Computed values

Q: What does r²SCAN give for a Mo$_{\mathrm{Ge}}$ center in chalcopyrite magnesium germanium arsenide (1/8 substitution)?
A: The calculated largest E$_{g}$ near the Fermi energy is 0.719 eV and the calculated gap between the highest occupied and lowest unoccupied levels is 0.000 eV.